1. iodine trichloride (ICl3) [P-1, #2], at 6 GPa: HISS theoretical smallest direct gap 3.089 eV
2. RbKAu4P2 [I-4]: DFT (LDA) CBM effective mass 0.10 m_0
3. CuInSiO4 [Imma, #74]: MACE-MPA-0 (machine-learned potential) volume 11.6 A^3/atom
4. Sc5Y3N8 [R-3m, #166]: DFT-HSE06 ΔE_f -1.95 eV/atom
5. TaSc2Ru3 [P4/mmm, #123], on the lattice of TaTi2Ru3: WC electronic density of states near the Fermi level (within about 0.2 eV) 0.289 states/eV per atom
6. ordered Cd0.25Zn0.75Se0.25Te0.75 [Pmm2, #25]: r2SCAN+rVV10 theoretical smallest direct gap 1.469 eV
7. ZrGa7 [Fm-3m, #225]: DFT (LDA) ΔE_f -0.21 eV/atom
8. BaV2As2O11 [R-3m, #166], on the lattice of BaTa2As2O11: DFT-PBEsol (remark: without LO-TO splitting) highest-frequency Γ mode without LO–TO splitting 871 cm⁻¹
9. BaAg2SiS4 [I-42m, #121]: DFT-r2SCAN ΔE_f -1.09 eV/atom
10. Ag2CdGeSe2Te2 [C2, #5], -1% uniaxial strain along [010]: BLYP volume 32.4 A^3/atom
11. RhPt5 [Cmmm, #65], +3% biaxial strain in the (010) plane: PBEsol+DMFT long-time d-shell moment in the paramagnet (maximum over sites) 0.290 μ_B, largest instantaneous d-electron local moment 1.310 μ_B, quasiparticle mass renormalisation 1.083
12. ordered BaSb0.5As1.5Bi [P1, #1]: DFT-PBEsol volume 31.3 A^3/atom
13. ordered InP0.75Sb0.25 [R3m, #160]: DFT-PBEsol elastic stiffness coefficient c44 23.59 GPa, ν (Hill average) 0.300, empirical-model Hv 4.043 GPa, longitudinal sound velocity v_l (polycrystalline) 4.296 km s⁻¹, transverse sound velocity v_t of the polycrystalline aggregate 2.296 km s⁻¹, θ_D from the mean sound velocity 252.8 K
14. wurtzite InN [P63mc]: PBEsol on HSE06 bands + spin-orbit coupling μ_h (⊥ c, 300 K) 57.31 cm²/(V s), hole drift mobility μ_p (∥ c, T = 300 K) 48.27 cm²/(V s), 300 K mobility of holes in the loading direction 57.31 cm²/(V s), μ_p (⊥ stress, avg., 300 K) 52.79 cm²/(V s) [experimental value: hole mobility = 30 cm²/(V s) (wurtzite, 300 K)]
15. ReMoS3Te [P3m1, #156], at 1.5 GPa: DFT (LDA) electronic density of states near the Fermi level (within about 0.2 eV) 0.341 states/eV per atom
16. CsK2Ag3Sb2 [R-3m, #166]: PET-OMat-S+D3(BJ) (machine-learned potential) lowest Γ-point phonon frequency excluding acoustic modes (imaginary reported as negative) 47.28 cm⁻¹